Computed values

[PW91] NbHf2O6 (P-3m1) (remark: doubtful: it includes the strain energy of another functional's geometry): formation energy = -3.1 eV per atom
[GFN1-xTB (tight binding)] zinc-blende AlAs, [110], [001] shear strain component = +2.25%: energy relative to the unstrained cell = 1.291 meV/atom, shear stress = 0.857 GPa